First-principles data

Ni3PtSiGe3 (#6); PBEsol; V/N: 13.6 Å³ per atom